Mn2Zn5 [C2/c], (001) surface, 10.2 Å film by r2SCAN meta-GGA (remark: not the ground state) => mean nearest-neighbor separation 2.613 Å, film thickness measured between the outermost atomic centers 9.574 Å, minimum atomic pair distance r$_{min}$ 2.509 Å
cubic MgScNi$_4$ [F$\bar{4}$3m, cubic], Mg$_{Ni}^{×}$, 24-atom cell, from the pure elements by r2SCAN meta-GGA => E$_{form}$ 1.1 eV
orthorhombic KHgC$_2$N$_2$I [Cmcm, orthorhombic], In$_{Hg}$, 1 in 6 by r2SCAN meta-GGA => a-axis lattice constant 4.457 Å, unit cell dimension b 16.56 Å, lattice parameter c 9.452 Å, average bond length at the dopant site (2 nearest neighbors) 2.440 Å, volumetric strain based on volume per atom -0.054 %
tetragonal BaIrPdIn$_2$ (1 0 0) surface [P4/nmm, tetragonal], 4.7 Å film by vdW-DF2 (remark: doubtful: it includes the strain energy of another functional's geometry) => surface energy γ 0.5 J/m^2
Sn2WMoS8 [P3m1], neutral S-on-Sn antisite (site 1 of 2), 36-atom cell, from the pure elements by rVV10 => E$_{form}$ 1.1 eV
SrMgH4 [Cmc21], Ba substituting for Sr, 1 in 8 by DFT (PBEsol) => energy of substitution 0.0 eV
Sr$_2$SeBr$_2$, Cl$_{Br}$ in a sheet, 1 in 14 by SevenNet-l3i5 (machine-learned potential) => energy of substitution -0.4 eV
Ca$_2$MnO$_4$, (010)-cut slab, about 14 Å thick (on the ordered crystal's own axes) by DFT-LDA => maximum site-projected spin moment 2.997 μB
monoclinic ordered CdS$_{0.375}$Se$_{0.375}$Te$_{0.25}$ [Pm, monoclinic], Se$_{S}^{×}$ (site 1 of 2), 32-atom cell, from the pure elements by r2SCAN+rVV10 (remark: doubtful: it includes the strain energy of another functional's geometry) => E$_{form}$ 0.2 eV
tetragonal Zr$_2$PtSi$_2$ [P4/mbm, tetragonal], Cu$_{Pt}$, 1 in 6 by HSE06 hybrid DFT => energy of substitution 2.2 eV
Co6Pd [I4/mmm], (100) surface, 5.1 Å film by DFT (PBEsol) => net magnetic moment μ 1.6 μ_B/atom
alpha-NiMoO4 [C2/m], Au substituting for Mo (site 2 of 2), 1 in 4 by r2SCAN+rVV10 => net spin magnetization integrated over the cell 7 μB, maximum site-projected spin moment 1.628 μB
L12 VPt$_3$, Mg$_{Pt}$, 4.17% Mg by PBEsol+SOC => electronic DOS in a window of about ±0.4 eV centered on the Fermi energy 0.978 states/eV per atom, maximum site-projected spin moment 1.482 μB, largest single-atom μ$_{orb}$ (magnitude) 0.041 μB
trigonal RbMgSbBr$_6$ [P312, trigonal], Te$_{Br}$, 5.56% Te by DD-r2SCANH (remark: doubtful) => theoretical widest DOS gap near the Fermi level E$_F$ 2.719 eV
Pt$_3$TeS$_4$Se, Te$_{Se}^{×}$ in a sheet, 36-atom cell by HSE06 hybrid DFT => theoretical widest DOS gap near the Fermi level E$_F$ 2.095 eV, theoretical gap between the highest occupied and lowest unoccupied levels 2.095 eV
tetragonal Zr$_2$CuTe$_4$ [I4$_1$/amd, tetragonal] by r2SCAN+SOC => electronic DOS in a window of about ±0.4 eV centered on the Fermi energy 0.474 states/eV per atom